HfRuBr$_{6}$ [P-31m, #162]
functional: rVV10
elastic stiffness coefficient c$_{44}$: 6.57 GPa
highest zone-center phonon frequency of the computed cell: 234.3 1/cm
Poisson's ratio ν$_{H}$ in the Hill approximation: 0.272

ordered Sn$_{0.6}$Si$_{0.4}$ [R3m, #160]
functional: GFN1-xTB (tight binding)
elastic stiffness coefficient c$_{44}$: 17.71 GPa
highest zone-center phonon frequency of the computed cell: 472.7 1/cm
Poisson's ratio ν$_{H}$ in the Hill approximation: 0.353
empirically estimated Vickers hardness: 3.121 GPa
polycrystalline longitudinal sound velocity: 4.373 km s⁻¹
transverse acoustic velocity v$_{T}$ in polycrystalline form: 2.082 km s⁻¹

LiGeP [R3m, #160]
functional: PET-OMat-S (machine-learned potential)
elastic stiffness coefficient c$_{44}$: 24.11 GPa
Poisson's ratio ν$_{H}$ in the Hill approximation: 0.141
polycrystalline longitudinal sound velocity: 4.908 km s⁻¹
transverse acoustic velocity v$_{T}$ in polycrystalline form: 3.174 km s⁻¹
Debye temperature from elastic wave velocities: 390.2 K

LaScCS [R3m, #160]
functional: DFT (PBEsol)
elastic stiffness coefficient c$_{44}$: 65.51 GPa
Poisson's ratio ν$_{H}$ in the Hill approximation: 0.299
polycrystalline longitudinal sound velocity: 5.733 km s⁻¹
transverse acoustic velocity v$_{T}$ in polycrystalline form: 3.070 km s⁻¹
Debye temperature from elastic wave velocities: 385.9 K

SnTl2Se2O8 [R-3m]
functional: SevenNet-l3i5 (machine-learned potential)
elastic stiffness coefficient c$_{44}$: 3.91 GPa
Poisson's ratio ν$_{H}$ in the Hill approximation: 0.423
polycrystalline longitudinal sound velocity: 1.915 km s⁻¹
transverse acoustic velocity v$_{T}$ in polycrystalline form: 0.699 km s⁻¹
Debye temperature from elastic wave velocities: 90.50 K

FeGaSn [F-43m, #216]
functional: DFT (PBEsol)
remark: not the ground state; doubtful
elastic stiffness coefficient c$_{44}$: 42.92 GPa
Poisson's ratio ν$_{H}$ in the Hill approximation: 0.341
polycrystalline longitudinal sound velocity: 4.707 km s⁻¹
transverse acoustic velocity v$_{T}$ in polycrystalline form: 2.314 km s⁻¹
Debye temperature from elastic wave velocities: 301.2 K

Cu$_{2}$Si [Fm-3m, #225]
functional: DFT (LDA)
elastic stiffness coefficient c$_{44}$: 48.17 GPa
Poisson's ratio ν$_{H}$ in the Hill approximation: 0.383
polycrystalline longitudinal sound velocity: 5.413 km s⁻¹
transverse acoustic velocity v$_{T}$ in polycrystalline form: 2.354 km s⁻¹
Debye temperature from elastic wave velocities: 334.7 K

BaPt2Au4 [I4/mmm]
functional: MACE-MPA-0 (machine-learned potential)
elastic stiffness coefficient c$_{44}$: 26.32 GPa
Poisson's ratio ν$_{H}$ in the Hill approximation: 0.374
polycrystalline longitudinal sound velocity: 3.204 km s⁻¹
transverse acoustic velocity v$_{T}$ in polycrystalline form: 1.437 km s⁻¹
Debye temperature from elastic wave velocities: 176.0 K

beta-tellurium(VI) oxide, at 2 GPa
functional: DFT (PBEsol)
elastic stiffness coefficient c$_{44}$: 168.4 GPa
Poisson's ratio ν$_{H}$ in the Hill approximation: 0.140
polycrystalline longitudinal sound velocity: 6.218 km s⁻¹
transverse acoustic velocity v$_{T}$ in polycrystalline form: 4.022 km s⁻¹
Debye temperature from elastic wave velocities: 583.1 K

Y3Fe2Hg [P4/mmm]
functional: HISS
remark: not the ground state; doubtful
elastic stiffness coefficient c$_{44}$: 47.43 GPa
Poisson's ratio ν$_{H}$ in the Hill approximation: 0.261
polycrystalline longitudinal sound velocity: 4.098 km s⁻¹
transverse acoustic velocity v$_{T}$ in polycrystalline form: 2.329 km s⁻¹
Debye temperature from elastic wave velocities: 267.1 K

Cr$_{2}$MoVN$_{4}$ [P3m1, #156]
functional: MACE-MPA-0 (machine-learned potential)
elastic stiffness coefficient c$_{44}$: 132.2 GPa
Poisson's ratio ν$_{H}$ in the Hill approximation: 0.298
polycrystalline longitudinal sound velocity: 8.432 km s⁻¹
transverse acoustic velocity v$_{T}$ in polycrystalline form: 4.520 km s⁻¹
Debye temperature from elastic wave velocities: 723.5 K

Cd$_{2}$SnGeN$_{4}$ [I-4, #82]
functional: PET-MAD-S 1.6 (machine-learned potential)
elastic stiffness coefficient c$_{44}$: 90.25 GPa
Poisson's ratio ν$_{H}$ in the Hill approximation: 0.319
polycrystalline longitudinal sound velocity: 5.703 km s⁻¹
transverse acoustic velocity v$_{T}$ in polycrystalline form: 2.938 km s⁻¹
Debye temperature from elastic wave velocities: 403.4 K

B$_{7}$P$_{2}$Bi$_{3}$Sb$_{2}$ [R3m, #160]
functional: DFT (PBEsol)
elastic stiffness coefficient c$_{44}$: 72.20 GPa
Poisson's ratio ν$_{H}$ in the Hill approximation: 0.199
polycrystalline longitudinal sound velocity: 5.429 km s⁻¹
transverse acoustic velocity v$_{T}$ in polycrystalline form: 3.327 km s⁻¹
Debye temperature from elastic wave velocities: 425.6 K

Sr2Ag2NiO2Se2 [I4/mmm]
functional: DFT (r2SCAN)
remark: doubtful
elastic stiffness coefficient c$_{44}$: 37.81 GPa
Poisson's ratio ν$_{H}$ in the Hill approximation: 0.271
polycrystalline longitudinal sound velocity: 4.446 km s⁻¹
transverse acoustic velocity v$_{T}$ in polycrystalline form: 2.493 km s⁻¹
Debye temperature from elastic wave velocities: 314.7 K

SrCu$_{2}$Te$_{2}$ [I4/mmm, #139]
functional: HSE12s+SOC
remark: doubtful: the cell is unstable against strain in DFT
elastic stiffness coefficient c$_{44}$: 2.55 GPa
Poisson's ratio ν$_{H}$ in the Hill approximation: 0.392

InGa$_{2}$AlO$_{6}$ [R-3, #148]
functional: MACE-MPA-0 (machine-learned potential)
elastic stiffness coefficient c$_{44}$: 57.33 GPa
Poisson's ratio ν$_{H}$ in the Hill approximation: 0.279
polycrystalline longitudinal sound velocity: 6.821 km s⁻¹
transverse acoustic velocity v$_{T}$ in polycrystalline form: 3.775 km s⁻¹
Debye temperature from elastic wave velocities: 566.3 K

TiMnRhPb [F-43m, #216]
functional: vdW-DF3-opt1
elastic stiffness coefficient c$_{44}$: 79.53 GPa
Poisson's ratio ν$_{H}$ in the Hill approximation: 0.325
polycrystalline longitudinal sound velocity: 5.005 km s⁻¹
transverse acoustic velocity v$_{T}$ in polycrystalline form: 2.548 km s⁻¹
Debye temperature from elastic wave velocities: 342.9 K

CaAg$_{2}$Te$_{2}$ [P-3m1, #164]
functional: PET-OMAD-S (machine-learned potential)
elastic stiffness coefficient c$_{44}$: 7.54 GPa
Poisson's ratio ν$_{H}$ in the Hill approximation: 0.379
polycrystalline longitudinal sound velocity: 3.161 km s⁻¹
transverse acoustic velocity v$_{T}$ in polycrystalline form: 1.394 km s⁻¹
Debye temperature from elastic wave velocities: 157.3 K

YPt3P [I4mm]
functional: MACE-MPA-0 (machine-learned potential)
elastic stiffness coefficient c$_{44}$: 55.71 GPa
Poisson's ratio ν$_{H}$ in the Hill approximation: 0.362
polycrystalline longitudinal sound velocity: 4.238 km s⁻¹
transverse acoustic velocity v$_{T}$ in polycrystalline form: 1.970 km s⁻¹
Debye temperature from elastic wave velocities: 253.9 K

Na2AuBr [Fm-3m]
functional: vdW-DF3-opt2
elastic stiffness coefficient c$_{44}$: 4.24 GPa
Poisson's ratio ν$_{H}$ in the Hill approximation: 0.330
polycrystalline longitudinal sound velocity: 2.571 km s⁻¹
transverse acoustic velocity v$_{T}$ in polycrystalline form: 1.294 km s⁻¹
Debye temperature from elastic wave velocities: 149.5 K

BaAl$_{2}$TiO$_{6}$ [R-3, #148]
functional: rigid-ion Morse (force field)
elastic stiffness coefficient c$_{44}$: 19.51 GPa
Poisson's ratio ν$_{H}$ in the Hill approximation: 0.305
polycrystalline longitudinal sound velocity: 6.186 km s⁻¹
transverse acoustic velocity v$_{T}$ in polycrystalline form: 3.274 km s⁻¹
Debye temperature from elastic wave velocities: 455.2 K

Pt2CuLi [Fm-3m]
functional: BEEF-vdW
elastic stiffness coefficient c$_{44}$: 79.83 GPa
Poisson's ratio ν$_{H}$ in the Hill approximation: 0.395

WPt$_{3}$Cu$_{2}$ [P4/mmm, #123]
functional: EAM (force field)
remark: doubtful: it relaxed to a cell whose proportions differ from the given one's by over 8%
elastic stiffness coefficient c$_{44}$: 75.90 GPa
Poisson's ratio ν$_{H}$ in the Hill approximation: 0.378
polycrystalline longitudinal sound velocity: 3.840 km s⁻¹
transverse acoustic velocity v$_{T}$ in polycrystalline form: 1.701 km s⁻¹
Debye temperature from elastic wave velocities: 236.7 K

barium yttrium oxide [Fd-3m, #227]
functional: hybrid DFT (HSE06)
elastic stiffness coefficient c$_{44}$: 51.34 GPa
Poisson's ratio ν$_{H}$ in the Hill approximation: 0.352
polycrystalline longitudinal sound velocity: 5.611 km s⁻¹
transverse acoustic velocity v$_{T}$ in polycrystalline form: 2.682 km s⁻¹
Debye temperature from elastic wave velocities: 345.9 K

GaAlPSb [P3m1, #156]
functional: PET-OMat-S (machine-learned potential)
elastic stiffness coefficient c$_{44}$: 23.99 GPa
Poisson's ratio ν$_{H}$ in the Hill approximation: 0.272
empirically estimated Vickers hardness: 4.714 GPa
polycrystalline longitudinal sound velocity: 4.918 km s⁻¹
transverse acoustic velocity v$_{T}$ in polycrystalline form: 2.752 km s⁻¹
Debye temperature from elastic wave velocities: 311.4 K

tetraarsenic triselenide [R-3m, #166]
functional: vdW-DF-cx
elastic stiffness coefficient c$_{44}$: 41.69 GPa
Poisson's ratio ν$_{H}$ in the Hill approximation: 0.255

MnFe$_{2}$Co [R-3m, #166]
functional: MACE-MPA-0 (machine-learned potential)
elastic stiffness coefficient c$_{44}$: 48.68 GPa
Poisson's ratio ν$_{H}$ in the Hill approximation: 0.343
polycrystalline longitudinal sound velocity: 4.869 km s⁻¹
transverse acoustic velocity v$_{T}$ in polycrystalline form: 2.379 km s⁻¹
Debye temperature from elastic wave velocities: 356.0 K

ScMoC2 [P63/mmc]
functional: PET-MAD-S 1.6 (machine-learned potential)
elastic stiffness coefficient c$_{44}$: 162.6 GPa
Poisson's ratio ν$_{H}$ in the Hill approximation: 0.251
polycrystalline longitudinal sound velocity: 8.443 km s⁻¹
transverse acoustic velocity v$_{T}$ in polycrystalline form: 4.871 km s⁻¹
Debye temperature from elastic wave velocities: 722.5 K

LiSrAs [P4/nmm, #129]
functional: PET-OMat-S (machine-learned potential)
elastic stiffness coefficient c$_{44}$: 31.05 GPa
Poisson's ratio ν$_{H}$ in the Hill approximation: 0.202
polycrystalline longitudinal sound velocity: 4.419 km s⁻¹
transverse acoustic velocity v$_{T}$ in polycrystalline form: 2.700 km s⁻¹
Debye temperature from elastic wave velocities: 309.2 K

CaLaPdCu [F-43m]
functional: hybrid DFT (HSE06)
elastic stiffness coefficient c$_{44}$: 21.29 GPa
Poisson's ratio ν$_{H}$ in the Hill approximation: 0.316
polycrystalline longitudinal sound velocity: 3.732 km s⁻¹
transverse acoustic velocity v$_{T}$ in polycrystalline form: 1.937 km s⁻¹
Debye temperature from elastic wave velocities: 224.4 K

LaPtSn$_{2}$Si [I4mm, #107]
functional: PET-OMat-S (machine-learned potential)
elastic stiffness coefficient c$_{44}$: 34.80 GPa
Poisson's ratio ν$_{H}$ in the Hill approximation: 0.332
polycrystalline longitudinal sound velocity: 3.870 km s⁻¹
transverse acoustic velocity v$_{T}$ in polycrystalline form: 1.942 km s⁻¹
Debye temperature from elastic wave velocities: 227.1 K

Hg$_{2}$Zn$_{2}$Se$_{3}$Te [R3m, #160]
functional: DFT (PBEsol)
elastic stiffness coefficient c$_{44}$: 16.43 GPa
Poisson's ratio ν$_{H}$ in the Hill approximation: 0.344
polycrystalline longitudinal sound velocity: 3.362 km s⁻¹
transverse acoustic velocity v$_{T}$ in polycrystalline form: 1.639 km s⁻¹
Debye temperature from elastic wave velocities: 182.8 K